Fe2SeS, sheet / DFT-PBE (remark: doubtful: the cell and its end members may not have kept one structure) / alloy formation energy referenced to the corresponding FeS and FeSe sheets: -4.661 meV per atom